a-InGaZnO4 at a low density of 4.75 g/cm³, O atom (bonded to 3 In and 1 Zn; 2.58 Å from the defect) at an O vacancy (charge +2; the missing O was bonded to 3 In; nearest metals In at 2.2 Å, In at 2.3 Å, In at 2.6 Å, Ga at 3.3 Å and Zn at 3.7 Å) by r2SCAN meta-GGA (remark: such values missed their lab check; a learned potential made the glass; includes a lasting rearrangement of the glass; the sign means little, as η is near 1) → ¹⁷O QCC (C_Q) 1.88 MHz, quadrupolar asymmetry parameter ηQ 0.90